First-principles data

crystal & symmetry & method & remark & result \\
\hline
rhombohedral Se2 Sn1 Te3 Zn4 & #160 & r2SCAN & doubtful: it relaxed to a cell whose proportions differ from the given one's by over 8% & volume 29 Å³ per atom \\
rhombohedral S1 Sc2 Se1 & #166 & MACE-MPA-0 (machine-learned potential) & - & bulk modulus 82 GPa \\
orthorhombic Ag2 Ge1 S4 Sr1 & #23 & r2SCAN & without LO-TO splitting & highest zone-center phonon 389 cm⁻¹ \\
hexagonal Co1 O2 Sn1 & #194 & HSE06 & - & volume 12 Å³ per atom \\